Calculated properties

| Formula | Case | Functional | Remark | Initial-state chemical shift of the O 1s binding energy from its mean in the defect-free film [eV] | Defect-induced initial-state shift in the O 1s binding energy of the same atom [eV] |
|---|---|---|---|---|---|
| amorphous InGaZnO4 (cooled at 270 K/ps) | O atom (bonded to 1 In, 1 Ga and 2 Zn; 3.30 Å from the defect) at interstitial H (charge -1; as H on metal; nearest metals Ga at 1.7 Å, Zn at 1.8 Å, Zn at 2.6 Å, In at 3.0 Å and Ga at 3.1 Å) | r²SCAN | not checked against measurements; a learned potential made the glass; usually not the lowest form at this charge; without the cell's charged background, about 0.2 eV higher per unit of positive charge; with the core hole its sign may differ | 0.55 | -0.09 |